DFT results

HSE gives the Si-for-C substitution in the near-interface region of the SiO₂/4H-SiC(112̄0) stack (in 4H-SiC, d = 2.0 Å from interface 1, site CN = 4 (Si)) (remark: one site in one model) a net spin moment of the cell at charge 0 of 0.00 Bohr magnetons, a shortest bond length of the Si atom, to C, charge state 0 of 2.048 Å and a Q(Si) from IAO analysis, charge state 0 of 0.08 e.

HSE gives Hf-site In near the a-HfO₂/a-In₃GaZn₂O₈ interface (site in the amorphous HfO₂ film, 2.1 Å off interface 1, CN = 8 (O)) (remark: one site in one model) a net spin moment of the cell at charge -1 of 0.00 Bohr magnetons, a shortest bond length of the In atom, to O, charge state -1 of 2.048 Å and a Q(In) from IAO analysis, charge state -1 of 1.11 e.

HSE predicts that In on Si's site with added H near the interface of pseudomorphic Si0.75Ge0.25 on Si(001) (in the silicon, 3.4 Å away from interface 1) (remark: one site in one model; the passivant doesn't stay bonded at the defect) has a net spin moment of the cell at charge -2 of 0.00 Bohr magnetons.

HSE gives the Ga_Si substitutional defect near the SiO₂/Al₀.₂₅Ga₀.₇₅N interface, polar-face model (N-face (0001̄) Al₀.₂₅Ga₀.₇₅N/a-SiO₂ interface 2, site 2.0 Å into the SiO₂, bonded to 1 N + 3 O) (remark: one site in one model; a broken-symmetry spin state) a net spin moment of the cell at charge +1 of 0.00 Bohr magnetons, a shortest bond length of the Ga atom, to O, charge state +1 of 1.802 Å, a Q(Ga) from IAO analysis, charge state +1 of 1.22 e and a highest Hirshfeld atomic spin density, on O, q = +1 of -0.76 Bohr magnetons.

HSE06+D3(BJ) predicts that an O dangling bond (backed by three Hf) with Cl in place of the O near the interface of amorphous HfO2 on monolayer WS2 (a-HfO₂ side of interface 1, d = 1.9 Å) (remark: one site in one model) has a net spin moment of the cell at charge 0 of 0.00 Bohr magnetons, a shortest bond length of the Cl atom, to Hf, charge state 0 of 2.670 Å and a Q(Cl) from IAO analysis, charge state 0 of -0.36 e.

HSE predicts that H_i near the interfaces of Hf₀.₅Zr₀.₅O₂ with a SiO₂ interlayer on Si(001) (0.7 Å into amorphous SiO₂ from interface 2, the first SiO₂/Hf₀.₅Zr₀.₅O₂ interface, bonded to 1 O at charge +1 and to 1 Si at charge -1) (remark: one site in one model) has a net spin moment of the cell at charge +1 of 0.00 Bohr magnetons, a shortest bond length of the H atom, to O, charge state +1 of 0.961 Å and a Q(H) from IAO analysis, charge state +1 of 0.44 e.

HSE gives an N dangling bond backed by two Ga and one Al, with the N replaced by Se, near the Si₃N₄/polar Al₀.₂₅Ga₀.₇₅N interfaces (1.1 Å deep in Al₀.₂₅Ga₀.₇₅N, interface 2, N-face (0001̄) Al₀.₂₅Ga₀.₇₅N/Si₃N₄) (remark: one site in one model) a net spin moment of the cell at charge -2 of 0.00 Bohr magnetons, a shortest bond length of the Se atom, to Ga, charge state -2 of 2.361 Å and a Q(Se) from IAO analysis, charge state -2 of -0.08 e.

HSE predicts that hydrogen interstitial near the heterointerface of an amorphous Al₂O₃ film on amorphous Si₃N₄ (depth of 2.3 Å in amorphous Si₃N₄ from interface 2, 1 N neighbor(s) in charge state +1, 1 Al and 1 Si neighbor(s) in charge state -1) (remark: one site in one model; its depth differs with its charge) has a net spin moment of the cell at charge -1 of 0.00 Bohr magnetons, a shortest bond length of the H atom, to Si, charge state -1 of 1.504 Å and a Q(H) from IAO analysis, charge state -1 of -0.23 e.

HSE gives an O vacancy with 2 N in place of 2 O beside it near the interface of orthorhombic Hf0.5Zr0.5O2(100) on amorphous SiO2 (0.3 Å into the orthorhombic Hf0.5Zr0.5O2 from interface 1) (remark: one site in one model; the defect moves or rebonds away from this site) a net spin moment of the cell at charge +6 of 0.00 Bohr magnetons.

r2SCAN+rVV10 predicts that one N2 molecule on free-standing pristine graphene (in its physisorption well) has a total spin magnetic moment of 0.00 Bohr magnetons.

HSE gives interstitial hydrogen near the interface of a HfO₂ layer on In-terminated InAs(001) (0.8 Å into the amorphous HfO2 from interface 1, the upper cation-terminated (001) face of InAs against HfO2, bonded to 1 O at charge +1, bonded to 1 Hf + 1 In at charge -1) (remark: one site in one model) a net spin moment of the cell at charge -1 of 0.00 Bohr magnetons, a shortest bond length of the H atom, to In, charge state -1 of 1.818 Å and a Q(H) from IAO analysis, charge state -1 of -0.22 e.

HSE predicts that V_Ga near the interface of pseudomorphic Al₀.₂₅Ga₀.₇₅N on GaN(0001) (3.5 Å into Al₀.₂₅Ga₀.₇₅N from interface 2, the N-polarity (0001̄) surface of GaN adjoining Al₀.₂₅Ga₀.₇₅N, 4 N first neighbours) (remark: one site in one model; the defect moves or rebonds away from this site) has a net spin moment of the cell at charge +4 of 1 Bohr magnetons, a shortest distance between N atoms on opposite sides of the vacancy, charge state +4 of 1.26 Å and a highest Hirshfeld atomic spin density, on N, q = +4 of 0.75 Bohr magnetons.

HSE predicts that interstitial H near the interface of SiO2 on relaxed Si0.25Ge0.75(001) (8.6 Å into the Si0.25Ge0.75 from interface 1, bonded to 1 Ge + 1 Si at charge +1, bonded to 1 Si at charge -1) (remark: one site in one model) has a net spin moment of the cell at charge -1 of 0.00 Bohr magnetons, a shortest bond length of the H atom, to Si, charge state -1 of 1.585 Å and a Q(H) from IAO analysis, charge state -1 of -0.20 e.

HSE predicts that an O vacancy with 2 N in place of 2 O beside it near the interface of amorphous HfO2 on amorphous SiO2 (0.3 Å into the amorphous HfO2 from interface 1) (remark: one site in one model) has a net spin moment of the cell at charge -2 of 0.00 Bohr magnetons.

HSE predicts that interstitial hydrogen near the interface of an Al₂O₃ layer on In-terminated InAs(001) (7.1 Å into the InAs from interface 1, the upper cation-terminated (001) face of InAs against Al2O3, bonded to 1 As at charge +1, bonded to 1 In at charge -1) (remark: one site in one model) has a net spin moment of the cell at charge +1 of 0.00 Bohr magnetons, a shortest bond length of the H atom, to As, charge state +1 of 1.528 Å and a Q(H) from IAO analysis, charge state +1 of -0.05 e.

HSE gives an O vacancy near the interface of HfO2/SiO2 on Si(001) (model 2) (depth 3.7 Å into a-HfO₂ from the second SiO₂–HfO₂ interface (interface 3), bonded to 3 Hf) (remark: one site in one model) a net spin moment of the cell at charge +1 of 1 Bohr magnetons, a shortest distance between Hf atoms on opposite sides of the vacancy, charge state +1 of 3.48 Å and a highest Hirshfeld atomic spin density, on Hf, q = +1 of 0.24 Bohr magnetons.

HSE predicts that an O vacancy near the interface of nitrided SiO2 on Si0.75Ge0.25(110) strained to Si (site in the amorphous SiO₂ film, 3.4 Å off interface 1, CN = 2 (Si)) (remark: one site in one model) has a net spin moment of the cell at charge 0 of 0.00 Bohr magnetons and a shortest distance between Si atoms on opposite sides of the vacancy, charge state 0 of 2.50 Å.

HSE predicts that a Ga vacancy with added H near the interface of Al2O3 on GaN(0001) (distance from interface 1 0.8 Å, within GaN, (0001) Ga-face in contact with Al2O3) (remark: one site in one model) has a net spin moment of the cell at charge +4 of 0.00 Bohr magnetons, a shortest bond length of the H atom, to N, charge state +4 of 1.013 Å and a Q(H) from IAO analysis, charge state +4 of 0.30 e.

HSE gives a Ga vacancy near the interface of SiO₂ on the polar faces of GaN (6.0 Å deep in GaN from interface 1, the Ga-polar (0001) face of GaN in contact with SiO₂, 4-fold N coordinated) (remark: one site in one model) a net spin moment of the cell at charge -1 of 2 Bohr magnetons, a shortest distance between N atoms on opposite sides of the vacancy, charge state -1 of 3.36 Å and a highest Hirshfeld atomic spin density, on N, q = -1 of 0.73 Bohr magnetons.

HSE predicts that a V_O+NH defect near the interface of a-Al₂O₃ on β-Ga₂O₃(2̄01) (1.1 Å on the β-Ga₂O₃ side of interface 1) (remark: one site in one model; the passivant doesn't stay bonded at the defect) has a net spin moment of the cell at charge +2 of 0.00 Bohr magnetons.

HSE gives the Ga_As centre near the interface of Al₂O₃-capped In₀.₅Ga₀.₅As(110) (In₀.₅Ga₀.₅As side of interface 2 (lower (110) face, against Al₂O₃), 9.1 Å deep, coordinated by 2 Ga + 2 In) (remark: one site in one model) a net spin moment of the cell at charge -1 of 1 Bohr magnetons, a shortest bond length of the Ga atom, to Ga, charge state -1 of 2.402 Å, a Q(Ga) from IAO analysis, charge state -1 of -0.33 e and a highest Hirshfeld atomic spin density, on Ga, q = -1 of 0.23 Bohr magnetons.

HSE gives a Si dangling bond (backed by three Si, a centre of the Pb family) with added OH near the interface of SiO₂/Si(001) (model 3) (in the silicon, 0.9 Å away from interface 1) (remark: one site in one model; the passivant also bonds to other atoms; its rebonding leaves an atom further out short of a bond; its depth differs with its charge) a net spin moment of the cell at charge +2 of 0.00 Bohr magnetons.

r2SCAN+rVV10 predicts that one O atom on free-standing monolayer 1H-WSe2 with two Se vacancies, one in each face and as close as they can be (at the transition state for passing through) (remark: bonds of the sheet break open) has a total spin magnetic moment of 2 Bohr magnetons.

HSE gives interstitial O in the near-interface region of the Al₂O₃/Al₀.₂₅Ga₀.₇₅N(0001) system (0.9 Å into the amorphous Al2O3 from interface 1, the Ga face, (0001), of Al0.25Ga0.75N against Al2O3, bonded to 3 Al at charge +1, bonded to 3 Al at charge -2) (remark: one site in one model; the defect moves or rebonds away from this site; its depth differs with its charge) a net spin moment of the cell at charge +1 of 1 Bohr magnetons, a shortest bond length of the O atom, to Al, charge state +1 of 1.765 Å, a Q(O) from IAO analysis, charge state +1 of -0.87 e and a highest Hirshfeld atomic spin density, on N, q = +1 of 0.37 Bohr magnetons.

HSE predicts that a P vacancy near the interface of Al2O3 on In-terminated InP(001) (4.9 Å into the InP from interface 2, the lower cation-terminated (001) face of InP against Al2O3, at a site bonded to 4 In) (remark: one site in one model) has a net spin moment of the cell at charge +1 of 0.00 Bohr magnetons and a shortest distance between In atoms on opposite sides of the vacancy, charge state +1 of 3.32 Å.

HSE gives Ga replacing As near the interface of Al₂O₃ on As-terminated GaAs(001) (1.5 Å into the GaAs from interface 2, the lower As-terminated (001) face of GaAs against Al2O3, at a site bonded to 1 Al + 1 As + 2 Ga) (remark: one site in one model) a net spin moment of the cell at charge -1 of 1 Bohr magnetons, a shortest bond length of the Ga atom, to Al, charge state -1 of 2.508 Å, a Q(Ga) from IAO analysis, charge state -1 of -0.24 e and a highest Hirshfeld atomic spin density, on Ga, q = -1 of 0.24 Bohr magnetons.

HSE gives In vacancy with 2 added H atoms near the amorphous HfO₂/amorphous In₂O₃ interface (a-In₂O₃ side of interface 1, d = 3.0 Å) (remark: one site in one model; a broken-symmetry spin state) a net spin moment of the cell at charge +4 of 1 Bohr magnetons and a highest Hirshfeld atomic spin density, on O, q = +4 of 0.95 Bohr magnetons.

HSE predicts that O vacancy with added Cl near the amorphous ZrO₂/amorphous Al₂O₃ interface (a-Al₂O₃ side of interface 1, d = 0.1 Å) (remark: one site in one model) has a net spin moment of the cell at charge 0 of 1 Bohr magnetons, a shortest bond length of the Cl atom, to Al, charge state 0 of 2.238 Å, a Q(Cl) from IAO analysis, charge state 0 of -0.15 e and a highest Hirshfeld atomic spin density, on Zr, q = 0 of 0.36 Bohr magnetons.

HSE predicts that a near-interface Si vacancy in Si₃N₄/Si(111) (Si side of interface 1, 3.7 Å in, site bound to 4 Si) (remark: one site in one model) has a net spin moment of the cell at charge +2 of 0.00 Bohr magnetons and a shortest distance between Si atoms on opposite sides of the vacancy, charge state +2 of 3.84 Å.

HSE gives an O vacancy near the interface of HfO2 on GaN(0001) (1.9 Å into the amorphous HfO2 from interface 2, the N face, (000-1), of GaN against HfO2, at a site bonded to 2 Hf) (remark: one site in one model) a net spin moment of the cell at charge -2 of 0.00 Bohr magnetons and a shortest distance between Hf atoms on opposite sides of the vacancy, charge state -2 of 2.97 Å.

HSE gives a Si dangling-bond site backed by three C and substituted with P, near the Al₂O₃/4H-SiC(0001) interface (interface 1 (Al₂O₃ on the silicon face, (0001), of 4H-SiC), 0.9 Å into the 4H-SiC) (remark: one site in one model) a net spin moment of the cell at charge -2 of 0.00 Bohr magnetons, a shortest bond length of the P atom, to C, charge state -2 of 1.892 Å and a Q(P) from IAO analysis, charge state -2 of 0.19 e.

HSE gives O vacancy with added H near the amorphous Al₂O₃/amorphous SiO₂ interface (a-Al₂O₃ side of interface 1, d = 2.1 Å) (remark: one site in one model) a net spin moment of the cell at charge +1 of 0.00 Bohr magnetons, a shortest bond length of the H atom, to Al, charge state +1 of 1.647 Å and a Q(H) from IAO analysis, charge state +1 of -0.28 e.